First-principles data

| Crystal | Case | Theory | Remark | Result |
|---|---|---|---|---|
| amorphous In-Ga-Zn oxide (In:Ga:Zn = 1:3:6) | In atom (neighbours O at 2.08, 2.12, 2.14, 2.14 and 2.20 Å; nearest metal Zn at 3.24 Å; 4.13 Å from the defect) at interstitial H (charge 0; as H on metal; nearest metals Zn at 1.7 Å, Zn at 1.7 Å, Ga at 2.5 Å, Zn at 2.9 Å and In at 3.4 Å) | HSE06 on r2SCAN geometries | a learned potential made the glass; the structure isn't a minimum in HSE06; this method's Ga and In couplings were 30 to 70% too small in two measured radicals; the isotropic part lacks core polarization; this form is never the stable one in HSE06 | ¹¹⁵In hyperfine tensor average (A$_{xx}$ + A$_{yy}$ + A$_{zz}$)/3 -18.3 MHz; ¹¹⁵In A-tensor principal value (smallest by absolute value) -15.4 MHz; principal hyperfine parameter A$_{ii}$ of ¹¹⁵In (second largest in magnitude) -19.6 MHz; ¹¹⁵In A-tensor principal value (largest by absolute value) -20.0 MHz |
| bare ruthenium(0001) | bis(ethylcyclopentadienyl)ruthenium adsorbed on a full inhibitor layer of methanesulfonic acid (bound by MeSO3H → CH3SO3* + ½ H2; 5.7 per nm²), 1.57 nm² cell | rev-vdW-DF2//r2SCAN+rVV10 | not checked against measurements; the reference layer relaxed to a lower form | energy of molecular adsorption, with negative values meaning bound -0.68 eV |
| [Mg(H$_2$PO$_4$)(H$_2$O)$_5$]+ in water | octahedral, singlet, ligand bound by 1 phosphoryl O, protonated at phosphoryl O ×2; ligand, in any protonation state: phosphate | B3LYP-D4/C-PCM with 12 explicit outer waters | - | Mg–O(ligand phosphoryl) bond distance (mean) 2.072 Å; d$_{avg}$(Mg–OH₂) 2.105 Å; count of donated hydrogen bonds to outer-sphere water 9; number of hydrogen bonds accepted from outer-sphere water molecules 5 |
| antipolar orthorhombic (Pbca) Hf0.5Zr0.5O2 with S on 3.12% of the anion sites | stress-free, one quasi-random Hf16Zr16O62S2 cell | LDA | not checked against measurements | pseudocubic lattice parameter, shortest axis 4.993 Å; intermediate edge length of the pseudocubic cell 5.038 Å; long-axis lattice parameter of the pseudocubic cell 5.235 Å |
| amorphous SiBCN (hydrogen content 8 at.%, cell composition Si$_{28}$B$_{24}$N$_{54}$C$_8$H$_{10}$) | reaction Si-C + NH3 → Si-NH2 + H-C of one molecule with one Si-C bond, at one 1.77 Å bond picked for a low transition state and for a low product, with the attacked Si bonded to 2 N and 1 C, and the leaving C to 1 B and 2 Si at angles of 110° and 117° to the bond, with the molecule beside it, before it reacts | r2SCAN+rVV10 | the glass is a bond-switching model | r(Si_attacked–C_leaving) 1.81 Å; distance between the attacked Si and the N of the molecule 1.86 Å; distance d(N–H) between the molecule's N and the H being transferred 1.03 Å; distance between the leaving C and the transferred H 3.13 Å |
| polar orthorhombic (Pca21) Hf0.5Zr0.5O2 with In on 12.5% of the cation sites and Ta on 12.5% of the cation sites | stress-free, one quasi-random Hf12Zr12In4Ta4O64 cell | HSE06 | not checked against measurements | theoretical bandgap (counting any defect levels) 5.3 eV |
| CH$_3$CH(CH$_3$)CH$_3$(ads) → CH$_3$CH(CH$_2$)CH$_3$(ads) + H(ads) on Al-terminated θ-phase CuAl$_2$(001) | - | optB88-vdW//rev-vdW-DF2 | the same calculation in rev-vdW-DF2 missed its lab check | energy barrier for the surface reaction from the adsorbed initial state 1.52 eV; apparent activation barrier, referenced to the gas-phase reactant 1.09 eV |
| isolated V⁰–Hf⁰ atom pair | lowest electronic state found | scalar-relativistic r2SCAN | - | energy gap between the two lowest electronic configurations found at 0.8 Å 0.33 eV; energy gap between the two lowest electronic configurations found at 1.1 Å 0.19 eV; energy gap between the two lowest electronic configurations found at 1.2 Å 0.59 eV; energy gap between the two lowest electronic configurations found at 1.4 Å 0.43 eV; energy gap between the two lowest electronic configurations found at 1.5 Å 0.19 eV; energy gap between the two lowest electronic configurations found at 1.6 Å 0.50 eV |
| gas-phase electron-impact dissociative ionization e + CClI$_3$ → CI$_3$⁺ + Cl + 2e | - | CCSD(T)//ωB97X-D3(BJ) | - | thermochemical threshold at 0 K 10.21 eV |
| S interstitial at the asymmetric Σ75 (3 $\bar{4}$ 0)/(2 $\bar{1}$1 10) grain boundary in fcc Cu (misorientation 52.2°) | site ranked 2 of 62 from the most stable by a learned potential, 1.04 solute atoms per nm² | PBEsol + Landauer transport | the same calculation in r2SCAN missed its lab check on pure metals' clean boundaries | additional specific resistance due to the solute 0.101 fΩ m²; specific resistance 0.296 fΩ m²; electron reflection coefficient R (mean) 25.7 %; ballistic Landauer conductance per unit area 0.8684 ×10¹⁵ S/m² |
| Mo(110) surface with a 1/2 ML (2×1) oxygen overlayer in threefold sites | C atom (bonded to 3 H and Ga; one of 2 alike) of intact adsorbed GaMe3, coverage 0.89 per nm² | PBEsol ΔSCF on r2SCAN+rVV10 geometries | its lab check passed, but had no case like this; at best metastable, as a reacted form is lower | C 1s XPS peak position on a Fermi-referenced binding-energy scale calibrated with one measured line 283.45 eV |
| O vacancy with 2 added F atoms near the amorphous HfO$_2$/amorphous InGaZn$_4$O$_7$ interface | 1.8 Å into the amorphous HfO2 from interface 1 | HSE06 | one site in one model | net spin moment, q = 0 0.00 μ_B |